Computed values

Q: What does transition-state theory on ωB97M-V//r2SCAN+rVV10 give for the reaction O-H* + Ru(tmm)(CO)3 → O-Ru(CO)3(tmm·H)* (Ru(tmm)(CO)3 = tricarbonyl(trimethylenemethane)ruthenium) at a full inhibitor layer of methanesulfonic acid (bound by MeSO3H + OH* → CH3SO3* + H2O; 0.7 per nm²) on amorphous SiO₂ with a methylated surface, used as a model of SiOCH, having 2.8 Si-CH₃ and 1.4 OH per square nanometer (10 Pa gas pressure, 1.45 nm² cell) (remark: not checked against measurements; one patch of a glass that a learned potential made; the slab may have a lower form; with estimated vibrations)?
A: The lg(k/s⁻¹) for the reaction starting from the adsorbed state, 250 °C is -12.0.